First-principles data

PBEsol on r²SCAN geometries predicts that W on Ni's site in NiSi in Pnma (rich limits set by the pure elements or spontaneous vacancies, ignoring other compounds) (remark: not checked against measurements) has a solution energy (Ni-rich, W from bulk W) of 2.14 eV and a solution energy (Si-rich, W from bulk W) of 0.96 eV.